The (001) surface plane of GeSiO4 (space group P21) (thickness t = 21.4 Å) was studied in optB88-vdW (remark: doubtful: it includes the strain energy of another functional's geometry), where its surface energy equals 1.58 J/m².
The (11-20) surface plane of Mg3SSe2 (space group P3m1) (thickness t = 8.3 Å) was studied in DFT (LDA) (remark: doubtful: it includes the strain energy of another functional's geometry), where its surface energy equals 0.59 J/m².
Within DFT-PBE, the (110) surface plane of Fe-Co-Pd compound Fe2CoPd (space group P4/mmm) (thickness t = 3.9 Å) is found to have a surface energy of 1.94 J/m².
Within DFT-PBE, the (001) surface plane of Fe-Ni compound Fe4Ni (space group I4/mmm) (thickness t = 7.1 Å) is found to have a surface energy of 2.48 J/m².
Within SevenNet-l3i5 (machine-learned potential), the (001) surface plane of Pt2Mo-type Ni2Mo (thickness t = 15.2 Å) is found to have a surface energy of 2.56 J/m².
Within DFT-PBEsol, the (110) surface of MgZnSe2 (space group P4/mmm) (13.6 Å film) (remark: doubtful: it includes the strain energy of another functional's geometry) is found to have a surface energy of 0.38 J/m².
Within DFT-PBE, the (100) surface plane of hafnium zirconium carbide (HfZrC2) (space group P4/nmm) (thickness t = 4.9 Å) (remark: doubtful: it includes the strain energy of another functional's geometry) is found to have a surface energy of 3.55 J/m².
The (11-20) surface plane of ilmenite-type zinc metatitanate (space group R-3) (thickness t = 7.6 Å) was studied in DFT-PBEsol, where its surface energy equals 1.09 J/m².
Within optB86b-vdW, the (0001) surface plane of W-Pb compound WPb2 (space group P6222) (thickness t = 12.7 Å) (remark: doubtful: it includes the strain energy of another functional's geometry) is found to have a surface energy of 0.72 J/m².
The (110) surface plane of hafnium tantalum carbide (HfTaC2) (space group P4/mmm) (thickness t = 4.5 Å) was studied in optB88-vdW (remark: doubtful: it includes the strain energy of another functional's geometry), where its surface energy equals 2.05 J/m².
Within PET-OMAD-S (machine-learned potential), the (110) surface plane of lithium metasilicate (Li2SiO3) (space group Cmc21) (thickness t = 13.7 Å) is found to have a surface energy of 1.59 J/m².
The (11-20) surface plane of CuPt-type GaInP2 (thickness t = 6.0 Å) was studied in MACE-MPA-0 (machine-learned potential), where its surface energy equals 0.56 J/m².